H-passivated Si(111) (one H per top-layer Si), one impact of a neutral 25 eV Ar atom, incident along the normal, on a line that passes 1.72 Å from H 1.5 Å above the top and 1.72 Å from Si at the top, slab at 0 K, depths below the host's highest atom, negative above it by r²SCAN molecular dynamics (remark: one trajectory, not a mean) => projectile depth in the 39.7 fs snapshot -0.04 Å, projectile depth in the 47.6 fs snapshot 0.55 Å, projectile depth in the 75.4 fs snapshot 2.40 Å, projectile depth in the 205.8 fs snapshot 3.72 Å, projectile depth in the 369.1 fs snapshot 4.41 Å, projectile depth in the 532.1 fs snapshot 4.10 Å
fluorinated monoclinic HfO2(-111) surface (18.3 F/nm²), surface Hf atom (bonded to 3 O and 4 F, and to F of the adsorbate; 2.1 Å below the adsorbate-free surface's top heavy atom) beside intact adsorbed XeF2, coverage 0.76 per nm² by PBEsol ΔSCF on r²SCAN+rVV10 geometries (remark: its lab check passed, but had no case like this; the surface is metastable, as it has a lower form; its calibration, in a metal, may not carry over; a bond of the surface opens; less sure for a transition metal in a compound) => Hf 4f7/2 BE (vs. E_vac of the adsorbate-free surface, one-point calibration to experiment) 24.29 eV
ditantalum nitride in P-31m, substitutional Hf on the Ta site by r²SCAN (remark: not checked against measurements) => defect formation energy of dissolved Hf, chemical potentials fixed by bulk Hf and bulk Ta -0.69 eV
*Mo(CO)5 → *Mo(CO)4 + *CO on the Si-terminated (110) facet of Mo5Si3 by harmonic transition-state theory on optB88-vdW//rev-vdW-DF2 (remark: the same calculation in rev-vdW-DF2 missed its lab check on barriers; a ligand is bound by another atom than usual) => decadic logarithm of the forward rate coefficient in s⁻¹ at 200 °C 5.8, decadic logarithm of the forward rate coefficient in s⁻¹ at 300 °C 7.1, decadic logarithm of the forward rate coefficient in s⁻¹ at 400 °C 8.0
hexagonal La2O3 in P-3m1, Sr on La's site next to Zr on La's site, charge 0 by r²SCAN (remark: such values missed their lab check) => defect-induced change in the 1s binding energy of one oxygen atom 4.1 Å from the center of the defect (initial-state model, relative to the perfect crystal) 0.21 eV, defect-induced change in the 1s binding energy of one oxygen atom 4.7 Å from the center of the defect (initial-state model, relative to the perfect crystal) -0.06 eV, defect-induced change in the 1s binding energy of one oxygen atom 5.2 Å from the center of the defect (initial-state model, relative to the perfect crystal) 0.09 eV
Mo substituting for W at the (211) twin boundary in C11b WSi2, substituting on the most compressed W site, one solute atom per 0.85 nm² by r²SCAN (remark: not checked against measurements) => E_seg vs. substitutional solute in bulk WSi2 (E_seg < 0: segregation favored) -0.02 eV
B1 magnesia, pair made of substitutional Ga on the Mg site and substitutional B on the Mg site, charge +2, Cs symmetry, local vibrational mode: the 3rd highest of 4, mostly of atoms other than the defect's B by PBEsol at r²SCAN's lattice (remark: its lab check passed, but had no case like this) => mode frequency (harmonic) 841 cm^-1
amorphous Si2N2O with 1.7 NH2, 3.4 OH and 3.4 NH per nm², O atom (bonded to C, and to Si of the surface; accepting an H bond from O) of intact adsorbed butanal, coverage 0.85 per nm² by r²SCAN ΔSCF on r²SCAN+rVV10 geometries (remark: its lab check passed, but had no case like this; one small patch, and a learned potential made the glass; the surface is metastable, as it has a lower form) => O 1s BE (vs. E_vac of the adsorbate-free surface, one-point calibration to experiment) 536.93 eV, binding energy offset of the oxygen 1s photoemission peak from the substrate's own peak 0.58 eV, initial-state term of ΔE_B(O 1s) relative to the substrate line 0.37 eV, O 1s core-level shift from the substrate line (final-state part only) 0.21 eV
wurtzite gallium(III) nitride in P63mc, pair made of interstitial H and substitutional O on the N site, net spin 1 μB at charge +1 and 0 μB at charge 0, in a metastable form at charge +1 by r²SCAN (remark: one charge is never the lowest (negative U); the pair isn't bound at some charges; such energies were too low in their lab check) => vertical emission energy for radiative electron capture at charge state +1 0.67 eV, vertical optical ionization energy, hole to the valence band, initial charge state +1 1.70 eV
gaseous IrCl(OH), name: chloro(hydroxo)iridium by binary-encounter-Bethe (BEB) theory on G0W0 levels//ωB97X-D3(BJ) (remark: not checked against measurements) => Maxwellian electron-impact ionization rate coefficient at T_e = 2 eV 3.1e-16 m³/s, Maxwellian electron-impact ionization rate coefficient at T_e = 3 eV 2.6e-15 m³/s, Maxwellian electron-impact ionization rate coefficient at T_e = 5 eV 1.7e-14 m³/s, Maxwellian electron-impact ionization rate coefficient at T_e = 10 eV 8.3e-14 m³/s
amorphous In-Ga-Zn oxide (In:Ga:Zn = 2:1:2), O atom (bonded to 3 In and 1 Ga; 2.81 Å from the defect) at an O vacancy (charge 0; the missing O was bonded to 2 In, 1 Ga and 1 Zn; nearest metals Zn at 1.5 Å, Ga at 1.6 Å, In at 2.7 Å, In at 2.7 Å and Zn at 3.2 Å) by LAK on r²SCAN geometries (remark: such values missed their lab check; a learned potential made the glass) => ¹⁷O quadrupolar coupling constant C_Q -1.16 MHz
the gas-phase abstraction Ta(CH3)3Cl2 + F → Ta(CH2)(CH3)2Cl2 + HF by PBE0-D3(BJ)//ωB97X-D3(BJ) (remark: the same calculation in ωB97M-V missed its lab check on transition metals' reaction enthalpies) => ΔH_rxn at 298 K -156.4 kJ/mol
zinc-blende gallium(III) phosphide in F-43m, substitutional Pd on the Ga site, charge -3, atom: P with 3 Ga at 2.30 Å and 1 Pd at 2.31 Å, 2.3 Å from the defect by HSE06 ΔSCF on r²SCAN geometries (remark: such values missed their lab check, which had only other elements; one k-point can split like atoms by about 0.3 eV) => P 2p binding energy shift with respect to the pristine bulk -1.40 eV
reaction Al(EtCp)(CH3)2* → Al(EtCp)(CH3)* + CH3* on Al-terminated NiAl(100) by harmonic transition-state theory on rev-vdW-DF2 (remark: this method missed its lab check on barriers) => log10 γ at 300 °C, γ = reaction probability per gas-surface collision 0.0
rutile germanium oxide in P42/mnm, pair made of a missing Ge atom and substitutional Sb on the Ge site, charge -2, spin 1/2, about C1 symmetry, nucleus: Ge with 6 O at 1.74 to 1.96 Å, 1.91 Å from the atom with the most spin by DD-PBE0 on HSE06 geometries => nuclear quadrupole coupling constant C_Q of ⁷³Ge 37.2 MHz, spin density integrated over the atom's Voronoi cell -0.007 electrons
amorphous oxide of Ga and Zn in the atomic ratio 5:1, Ga atom (bonded to 5 O at 1.82 to 2.20 Å), defect-free, quenched sample 4 by r²SCAN (remark: such values missed their lab check; a learned potential made the glass) => C_Q(⁷¹Ga) 23.9 MHz, η (EFG) 0.70